Simulation summary

PBEsol gives bcc Mo symmetric tilt Σ9 (114)/[1-10] GB with Pb solute (1 solute atom per 0.84 nm²) (remark: only its sign in r2SCAN was checked against measurements) a change in Griffith work of interfacial separation per solute atom (Rice-Wang, negative if embrittling), solute kept at the site where cleavage finds it of -1.74 eV.